{"formula": "electron-induced heterolytic cleavage CFCl2I → CFCl2⁺ + I⁻ in the gas phase", "xc": "ωB97M-V//ωB97X-D3(BJ)", "remark": "not checked against measurements", "thermochemical threshold energy at 0 K [eV]": 6.98}
{"formula": "dissociative electron attachment to gas-phase Y(NH2)2 forming NH2⁻ and Y(NH2)", "xc": "B2GP-PLYP-D3(BJ)//ωB97X-D3(BJ)", "remark": "not checked against measurements", "thermochemical threshold energy at 0 K [eV]": 3.00}
{"formula": "dissociative electron ionisation of an isolated CH2=CF molecule into C2HF⁺, atomic hydrogen and 2 outgoing electrons", "case": "parent molecule: 1-fluorovinyl radical", "xc": "B2GP-PLYP-D3(BJ)//ωB97X-D3(BJ)", "remark": "not checked against measurements", "thermochemical threshold energy at 0 K [eV]": 13.20}
{"formula": "ionizing collision of an electron with a free FeI(CO)2 molecule producing Fe(CO)2 + I⁺ + 2e", "xc": "CCSD(T)//ωB97X-D3(BJ)", "remark": "not checked against measurements; includes a large, rough spin-orbit shift; spin-contaminated", "thermochemical threshold energy at 0 K [eV]": 13.05}
{"formula": "capture of a free electron by vapor-phase NbO2(OH) with dissociation to NbO2⁻ + OH", "xc": "CCSD(T)//ωB97X-D3(BJ)", "remark": "not checked against measurements; some of this molecule's thresholds have a large triples correction", "thermochemical threshold energy at 0 K [eV]": 3.08}
{"formula": "dissociative electron attachment to gas-phase LaO yielding O⁻ and La", "xc": "r2SCAN-D4//ωB97X-D3(BJ)", "remark": "not checked against measurements; includes a large, rough spin-orbit shift; an atom's spin-orbit lowering may be too small", "thermochemical threshold energy at 0 K [eV]": 6.28}
{"formula": "the gas-phase dissociative ionization e⁻ + Si(SiMe3)Cl2 → Si(SiMe3)Cl + Cl⁺ + 2 e⁻", "xc": "B2GP-PLYP-D3(BJ)//ωB97X-D3(BJ)", "remark": "not checked against measurements", "thermochemical threshold energy at 0 K [eV]": 16.65}
{"formula": "gas-phase dissociative ionization e⁻ + iPrNH2 → iPr + NH2⁺ + 2 e⁻", "case": "parent molecule: isopropylamine", "xc": "PBE0-D3(BJ)//ωB97X-D3(BJ)", "thermochemical threshold energy at 0 K [eV]": 14.54}
{"formula": "gas-phase dissociative electron attachment e⁻ + CF2=C=CF2 → C3F3⁻ + F", "case": "parent molecule: tetrafluoroallene", "xc": "PBE0-D3(BJ)//ωB97X-D3(BJ)", "remark": "not checked against measurements", "thermochemical threshold energy at 0 K [eV]": 3.11}
{"formula": "gas-phase dissociative ionization e⁻ + SnH3(OMe) → SnH3 + OCH3⁺ (rearranged) + 2 e⁻", "xc": "B2GP-PLYP-D3(BJ)//ωB97X-D3(BJ)", "remark": "not checked against measurements", "thermochemical threshold energy at 0 K [eV]": 10.48}
{"formula": "the gas-phase dissociative electron attachment e⁻ + HfF2(NMe2) → HfF(NMe2) + F⁻", "xc": "CCSD(T)//ωB97X-D3(BJ)", "remark": "not checked against measurements", "thermochemical threshold energy at 0 K [eV]": 3.28}
{"formula": "gas-phase dissociative electron attachment e⁻ + Zr(OMe)3(SMe) → Zr(OMe)3⁻ + SMe", "xc": "ωB97M-V//ωB97X-D3(BJ)", "remark": "not checked against measurements", "thermochemical threshold energy at 0 K [eV]": 3.37}
{"formula": "gas-phase dissociative electron attachment e⁻ + PtHMe3 → PtMe3⁻ + H", "xc": "r2SCAN-D4//ωB97X-D3(BJ)", "remark": "not checked against measurements", "thermochemical threshold energy at 0 K [eV]": 0.54}
{"formula": "gas-phase dissociative electron attachment e⁻ + MoCp(allyl) → MoCp + allyl⁻", "xc": "B2GP-PLYP-D3(BJ)//ωB97X-D3(BJ)", "remark": "not checked against measurements; a ground state's spin is unsure", "thermochemical threshold energy at 0 K [eV]": 3.45}
{"formula": "gas-phase dissociative electron attachment e⁻ + InMe(NEt2) → InMe + NEt2⁻", "xc": "PBE0-D3(BJ)//ωB97X-D3(BJ)", "remark": "not checked against measurements", "thermochemical threshold energy at 0 K [eV]": 0.43}
{"formula": "the gas-phase ion-pair formation e⁻ + WH6 → WH5⁺ (rearranged) + H⁻ + e⁻", "xc": "ωB97M-V//ωB97X-D3(BJ)", "remark": "not checked against measurements", "thermochemical threshold energy at 0 K [eV]": 10.44}
{"formula": "electron-induced heterolytic cleavage SnCl4(OH2) → SnCl3(OH2)⁺ + Cl⁻ in the gas phase", "xc": "B2GP-PLYP-D3(BJ)//ωB97X-D3(BJ)", "remark": "not checked against measurements", "thermochemical threshold energy at 0 K [eV]": 7.26}
{"formula": "the gas-phase ion-pair formation e⁻ + Au(N2) → Au⁻ + N2⁺ + e⁻", "xc": "B2GP-PLYP-D3(BJ)//ωB97X-D3(BJ)", "remark": "not checked against measurements", "thermochemical threshold energy at 0 K [eV]": 13.47}
{"formula": "gas-phase dissociative ionization e⁻ + TaCl2(OMe) → TaCl(OMe) + Cl⁺ + 2 e⁻", "xc": "r2SCAN-D4//ωB97X-D3(BJ)", "remark": "not checked against measurements; a ground state's spin is unsure", "thermochemical threshold energy at 0 K [eV]": 17.84}
{"formula": "the gas-phase dissociative electron attachment e⁻ + SbCl5 → SbCl4⁻ + Cl", "xc": "B2GP-PLYP-D3(BJ)//ωB97X-D3(BJ)", "remark": "not checked against measurements", "thermochemical threshold energy at 0 K [eV]": -2.09}
{"formula": "gas-phase dissociative ionization e⁻ + nPr → CH3CH2CH⁺ (rearranged) + H + 2 e⁻", "case": "parent molecule: propyl radical", "xc": "PBE0-D3(BJ)//ωB97X-D3(BJ)", "remark": "not checked against measurements", "thermochemical threshold energy at 0 K [eV]": 10.86}
{"formula": "the gas-phase dissociative ionization e⁻ + RhH(PF3) → Rh(PF3)⁺ + H + 2 e⁻", "xc": "r2SCAN-D4//ωB97X-D3(BJ)", "remark": "not checked against measurements", "thermochemical threshold energy at 0 K [eV]": 10.65}
{"formula": "the gas-phase dissociative ionization e⁻ + Fe(CO)3(PH3) → Fe(CO)2(PH3) + CO⁺ + 2 e⁻", "xc": "ωB97M-V//ωB97X-D3(BJ)", "remark": "not checked against measurements; the double hybrid and the other functionals disagree; a ground state's spin is unsure", "thermochemical threshold energy at 0 K [eV]": 15.62}
{"formula": "gas-phase dissociative electron attachment e⁻ + ZnMe(OMe) → Zn(OMe) + CH3⁻", "xc": "PBE0-D3(BJ)//ωB97X-D3(BJ)", "remark": "not checked against measurements", "thermochemical threshold energy at 0 K [eV]": 3.19}
{"formula": "gas-phase dissociative electron attachment e⁻ + HfMeF2 → HfMeF + F⁻", "xc": "PBE0-D3(BJ)//ωB97X-D3(BJ)", "remark": "not checked against measurements; the spin-orbit correction may lower a closed shell slightly too much", "thermochemical threshold energy at 0 K [eV]": 3.64}
{"formula": "ionizing electron–Ru(OH) collision yielding OH⁺ + Ru + 2e in the gas phase", "xc": "CCSD(T)//ωB97X-D3(BJ)", "remark": "not checked against measurements; an atom's spin-orbit lowering may be too small", "thermochemical threshold energy at 0 K [eV]": 16.18}
{"formula": "gas-phase dissociative electron attachment e⁻ + BMe2(NMe2) → BMe(NMe2)⁻ + CH3", "xc": "CCSD(T)//ωB97X-D3(BJ)", "remark": "not checked against measurements", "thermochemical threshold energy at 0 K [eV]": 4.33}
{"formula": "dissociative electron attachment to gas-phase AuBr yielding Br⁻ and Au", "xc": "PBE0-D3(BJ)//ωB97X-D3(BJ)", "remark": "not checked against measurements", "thermochemical threshold energy at 0 K [eV]": -0.66}
{"formula": "gas-phase dissociative electron attachment e⁻ + SiCl2(SMe2) → SiCl2⁻ + Me2S", "xc": "ωB97M-V//ωB97X-D3(BJ)", "remark": "not checked against measurements", "thermochemical threshold energy at 0 K [eV]": -0.37}
{"formula": "ionizing collision of an electron with a free CoF3 molecule producing CoF2 + F⁺ + 2e", "xc": "PBE0-D3(BJ)//ωB97X-D3(BJ)", "remark": "not checked against measurements", "thermochemical threshold energy at 0 K [eV]": 20.43}
{"formula": "gas-phase dissociative electron attachment e⁻ + Zr(NH2)(NMe2)2 → Zr(NH2)(NMe2)⁻ + NMe2", "xc": "B2GP-PLYP-D3(BJ)//ωB97X-D3(BJ)", "remark": "not checked against measurements; spin-contaminated", "thermochemical threshold energy at 0 K [eV]": 3.67}
{"formula": "the gas-phase ion-pair formation e⁻ + TiHF2 → TiHF⁺ + F⁻ + e⁻", "xc": "CCSD(T)//ωB97X-D3(BJ)", "remark": "not checked against measurements", "thermochemical threshold energy at 0 K [eV]": 10.82}